{"formula": "Au4In3", "sg": "#139", "xc": "DFT (r2SCAN)", "DOS at EF with SOC [per eV per atom]": 0.26}
{"formula": "Pt2CuZn8", "sg": "#71", "xc": "DFT (r2SCAN)", "DOS at EF with SOC [per eV per atom]": 0.25, "SOC-corrected cohesive energy [eV per atom]": 2.65}
{"formula": "Ce3Sn5", "sg": "#63", "xc": "DFT (r2SCAN)", "DOS at EF with SOC [per eV per atom]": 0.84}
{"formula": "Hf3Ru2Zn", "sg": "P4/mmm", "xc": "DFT (r2SCAN)", "DOS at EF with SOC [per eV per atom]": 0.12, "SOC-corrected cohesive energy [eV per atom]": 5.94}
{"formula": "La3RhPd2Sn3", "sg": "P-62m", "xc": "DFT (r2SCAN)", "DOS at EF with SOC [per eV per atom]": 0.34}
{"formula": "Ba2Ir3AgSn4", "sg": "P-4m2", "xc": "DFT (r2SCAN)", "DOS at EF with SOC [per eV per atom]": 0.70}
{"formula": "Hf2FeNi9", "sg": "#123", "xc": "DFT (r2SCAN)", "DOS at EF with SOC [per eV per atom]": 0.31, "SOC-corrected cohesive energy [eV per atom]": 5.15}
{"formula": "NbMo2Te6", "sg": "C2/m", "xc": "r2SCAN+rVV10", "DOS at EF with SOC [per eV per atom]": 0.05}
{"formula": "CaBiMn2O6", "sg": "#31", "xc": "r2SCAN+U", "DOS at EF with SOC [per eV per atom]": 0.16}
{"formula": "RbGaSn", "sg": "P63/mmc", "xc": "DFT (r2SCAN)", "DOS at EF with SOC [per eV per atom]": 0.006}
{"formula": "K2FeIrO6", "sg": "Fm-3m", "xc": "r2SCAN+U", "DOS at EF with SOC [per eV per atom]": 0.39}
{"formula": "Sc2Ir5InSi2", "sg": "#127", "xc": "DFT (r2SCAN)", "DOS at EF with SOC [per eV per atom]": 0.27}